Computed values

We ran HSE06 on r2SCAN geometries on an H atom (neighbours Ga at 1.59 Å (which has 3 O), Ga at 1.96 Å (4 O); nearest O at 2.20 and 2.61 Å) at an O vacancy holding one H (charge +1; as H on metal; the missing O was bonded to 3 Ga; nearest metals Ga at 1.8 Å, Ga at 1.9 Å, Ga at 2.2 Å, Ga at 3.6 Å and Ga at 3.8 Å) in amorphous indium-gallium oxide (1:5 In:Ga) (remark: such values missed their lab check, which had only other elements; a learned potential made the glass) and found that its quadrupole coupling C_Q of ²H is 0.074 MHz and its field-gradient asymmetry η is 0.35.

When an H atom (neighbours Zn at 1.60 Å (which has 3 O); nearest O at 2.89 and 2.90 Å) at an O vacancy with one H 2.8 Å away (charge -1; as H on metal; the missing O was bonded to 2 Ga and 2 Zn; the metals nearest to the vacant site are Ga at 1.5 Å, Ga at 1.6 Å, Zn at 2.5 Å, Zn at 2.8 Å and Ga at 3.6 Å) in reduced-density amorphous InGaZnO₄ (ρ = 5.24 g cm⁻³) is calculated with r2SCAN (remark: such values missed their lab check, which had only other elements; a learned potential made the glass; metals trap two of the electrons, and in HSE06 such forms are almost never as stable as charge +1), the quadrupole coupling C_Q of ²H is 0.060 MHz and the field-gradient asymmetry η is 0.05.

We ran LAK on r2SCAN geometries on an H atom (neighbours Ga at 1.58 Å (which has 3 O), In at 2.28 Å (5 O); nearest O at 2.49 and 2.68 Å) at interstitial H (charge -1; as H on metal; nearest metals Ga at 1.6 Å, In at 2.3 Å, In at 2.9 Å, In at 3.5 Å and In at 3.6 Å) in amorphous indium-gallium oxide (2:1 In:Ga) (remark: such values missed their lab check, which had only other elements; a learned potential made the glass; usually not the lowest form at this charge; includes a lasting rearrangement of the glass) and found that its quadrupole coupling C_Q of ²H is 0.071 MHz and its field-gradient asymmetry η is 0.18.